InGaZnO4 (amorphous, quench rate = 270 K/ps), O atom (bonded to 1 In, 1 Ga and 2 Zn at 1.92 to 2.36 Å), melt-quench model no. 7, without defects | HSE06 on r2SCAN geometries (remark: such values missed their lab check; a learned potential made the glass) | oxygen-17 quadrupolar coupling C_Q: 3.71 MHz